Calculated properties

| Crystal | Space group | System | Functional | Remark | Result |
|---|---|---|---|---|---|
| isolated Hf⁰–Hg⁰ atom pair | - | lowest-lying state found, measured from the free-atom dissociation limit | scalar-relativistic MP2 | not checked against measurements | interaction energy at a separation of 0.9 Å 510.7 eV; interaction energy at a separation of 1 Å 312.8 eV |
| NH3-assisted hydrolysis of the Si–C bond in Si(OH)2F-CH3 (a low-k organosilicate cluster model) in aqueous solution | - | 3 additional explicit water molecules, 1 M etchant, associative mechanism | ωB97M-V/SMD//B3LYP-D4 | this method missed its lab check; the change with temperature is unreliable | overall free-energy barrier ΔG‡ (80 °C, largest climb from the reactants or any earlier minimum) 164.7 kJ/mol; log10(k_Eyring/s⁻¹) per bond at 80 °C with 1 mol/L etchant -11.5 |
| the aqueous cleavage of the Si-Cl bond of Si(SiH3)3-Cl (a cluster model of silicon after a halogen's etch) by OH⁻ | - | 3 further explicit waters, etchant at 1 mol/L, direct path with no adduct | ωB97M-V/SMD//B3LYP-D4 | this method missed its lab check | overall free-energy barrier ΔG‡ (25 °C, largest climb from the reactants or any earlier minimum) 34.1 kJ/mol; log10(k_Eyring/s⁻¹) per bond at 25 °C with 1 mol/L etchant 6.8; per-bond log_10(k_TST/L mol⁻¹ s⁻¹) at 25 °C in the dilute limit 6.8 |
| reaction Al(EtCp)Cl* → Al(EtCp)* + Cl* on Al-terminated Ni2Al3(10-11) | - | - | rev-vdW-DF2 | this method missed its lab check | activation barrier relative to the adsorbed reactant 0.19 eV |
| bare, unpassivated (001) surface of the monoclinic polymorph of HfO2 | - | surface Hf atom (bonded to 6 O, and to N of the adsorbate; 1.0 Å below the adsorbate-free surface's top heavy atom) beside intact adsorbed N2H4, at a coverage of 0.95/nm² | HSE06 ΔSCF on r2SCAN+rVV10 geometries | its lab check passed, but had no case like this; the surface is metastable, as it has a lower form; its calibration, in a metal, may not carry over; less sure for a transition metal in a compound | EB(Hf 4f7/2) (adsorbate-free surface E_vac = 0, calibrated to one experimental line) 22.21 eV |
| Al2O3 on a 4H-SiC(0001) substrate | - | Al atom (bonded to 3 O at 1.83 to 1.84 Å and 1 Al at 2.74 Å; 1.6 Å from the defect's centre; 4.3 Å into the amorphous Al2O3 from the interface at the Si face (0001) of 4H-SiC) at an O vacancy (charge 0; 2.9 Å into the amorphous Al2O3 from the interface at the Si face (0001) of 4H-SiC) in a stack | HSE06 ΔSCF | atoms' shifts narrowly missed their lab check; one small model of the interface; the frozen core made Al's shifts 12% off in test molecules | ΔBE (Al 2p, same atom, with defect minus without) -1.05 eV |
| amorphous phase of In-Ga-Zn-O with 2:3:1 cation stoichiometry | - | O atom (neighbours Ga at 1.85 Å (which has 5 O), Ga at 1.89 Å (5 O), Zn at 2.18 Å (4 O); 2.87 Å from the defect) at an O vacancy holding one H (charge -1; as H on metal; the missing O was bonded to 1 In, 1 Ga and 1 Zn; nearest metals In at 1.8 Å, Zn at 2.1 Å, Ga at 2.3 Å, In at 3.2 Å and In at 3.3 Å) | LAK on r2SCAN geometries | such values missed their lab check; a learned potential made the glass; it may ionize in a larger cell; metals trap two of the electrons, and in HSE06 such forms are almost never as stable as charge +1; includes a lasting rearrangement of the glass | C_Q(¹⁷O) 5.75 MHz; asymmetry parameter η of the electric field gradient tensor 0.56 |
| amorphous phase of In-Ga-Zn-O with 1:4:1 cation stoichiometry | - | O atom (bonded to 3 Ga; 3.89 Å from the defect) at interstitial H (charge +1; as a hydroxyl; nearest metals Ga at 2.4 Å, Ga at 2.4 Å, Ga at 2.8 Å, Zn at 2.9 Å and Ga at 3.0 Å) | DFT (r2SCAN) | such values missed their lab check; a learned potential made the glass | C_Q(¹⁷O) 5.82 MHz; asymmetry parameter η of the electric field gradient tensor 0.41 |
| zinc-blende InAs | F-43m | La on In's site, neutral | r2SCAN + T-matrix and Boltzmann transport | this method missed its lab check; the host's gap nearly or wholly closes in this functional | concentration of defects at which the phonon thermal conductivity at 300 K falls by 10% 1.6e+18 per cm³; concentration of defects at which the phonon thermal conductivity at 300 K falls by 50% 5e+19 per cm³ |
| gas-phase reaction Hf(CH3O)4 + HI → Hf(CH3O)3I + CH3OH | - | - | ωB97M-V//ωB97X-D3(BJ) | - | quantum tunnelling correction factor at 100 °C from the Eckart model for the highest transition state 1; quantum tunnelling correction factor at 200 °C from the Eckart model for the highest transition state 1; quantum tunnelling correction factor at 300 °C from the Eckart model for the highest transition state 1; quantum tunnelling correction factor at 400 °C from the Eckart model for the highest transition state 1 |
| 3-atom Rh nucleus on low-cristobalite SiO2(101) covered with 4.9 NH2 per nm² | - | unreacted with the surface | rev-vdW-DF2 | the same calculation in r2SCAN+rVV10 missed its lab check; may include a change of the surface itself; rests on an intact structure that is metastable against reacting with the surface; the surface is metastable, as it has a lower form | energy of the heaped or upright form relative to the flat-lying form -0.30 eV |
| uncovered, distorted (100) face of TaN in its cubic phase | - | C atom (bonded to 3 H and Pt, and to Ta of the surface) of intact adsorbed Pt(MeCp)Me3, at a coverage of 0.65/nm² | PBEsol ΔSCF on r2SCAN+rVV10 geometries | not checked against measurements; the thin slab distorts; the surface is metastable, as it has a lower form; partly dissociated, with a bond stretched by over 18%; the slab is probably too thin, so it may be 0.4 eV off | C 1s XPS chemical shift vs. C bonded to 3 H and Pt in gas-phase (MeCp)PtMe3 (adsorbate-free surface work function added) -1.85 eV |